InGaZnO4 in a low-density amorphous state at 5.24 g/cm³, Ga atom (bonded to 4 O at 1.80 to 1.91 Å), defect-free, quenched sample 6; r²SCAN with semicore states (remark: such values missed their lab check; a learned potential made the glass); ⁷¹Ga NMR quadrupolar coupling parameter C_Q: -21.0 MHz